DFT results

barium tungsten oxide in I-42m, No. 121 was studied in DFT (PBE), where its volume equals 19.4 Å³ per atom.
Within HSE06 hybrid DFT, Sc2Se2S in Pmmm, No. 47 is found to have a magnetic moment of 0.00 μB per atom.